Task: estimate the r2SCAN+rVV10 with HSE06 band edges result for a S(N) center in monoclinic C12H16CaK2N12O16 (C2/m) (site 4g at 0 0.15 0, in equilibrium with the phases into which the crystal would decompose) (remark: further charges may be stable).
Answer: E_form at the VBM (q = +1) -0.16 eV